Calculated properties

Within EAM (force field), orthorhombic FeNiPt₂ (space group Cmmm, #65) (biaxially strained by +1% in the (001) plane) is found to have an energy relative to the unstrained cell of 2.069 meV/atom and a mean in-plane stress, positive in tension of 2.637 GPa.
Within PET-OMat-S (machine-learned potential), tetragonal ordered Hf₀.₁₂₅Zr₀.₈₇₅N (space group I4/mmm, #139) (+1% [100] uniaxial strain) is found to have an energy relative to the unstrained cell of 1.604 meV/atom and a uniaxial stress, positive in tension of 4.149 GPa.
Within MACE-MPA-0 (machine-learned potential), monoclinic C₆Hf₂NbTa₃ (space group Pm, #6) (biaxially strained by -3% in the (001) plane) is found to have an energy relative to the unstrained cell of 45.78 meV/atom and a mean in-plane stress, positive in tension of -22.05 GPa.
Within DFT-LDA, a 2D sheet of Ge₂S₄Se₃Sn₂Te (biaxially strained in plane by +1.6%) is found to have an energy relative to the unstrained cell of 5.565 meV/atom and a mean in-plane stress, positive in tension of 1.414 N/m.
Within SevenNet-0 (machine-learned potential), rocksalt CNb ((001) plane strained biaxially by +1.6%, remaining dimensions unchanged) is found to have an energy relative to the unstrained cell of 12.42 meV/atom and a mean in-plane stress, positive in tension of 10.51 GPa.
Within MACE-MPA-0+D3(BJ) (machine-learned potential), Mg3Sb2 (space group P-3m1) (-1.5% biaxial strain in the (0001) plane) is found to have an energy relative to the unstrained cell of 3.225 meV/atom and a mean in-plane stress, positive in tension of -1.376 GPa.
Within GGA-PBEsol, cubic CN₃Zr₄ (space group Pm3̄m, #221) ((001) plane strained biaxially by -4.5%, remaining dimensions unchanged) (remark: doubtful) is found to have an energy relative to the unstrained cell of 122.4 meV/atom.
alpha-FeHO₂ (biaxially strained by +0.75% in the (001) plane) was studied in CHGNet 0.3.0 (machine-learned potential) (remark: not the ground state), where its energy relative to the unstrained cell equals 0.622 meV/atom and its mean in-plane stress, positive in tension equals 1.377 GPa.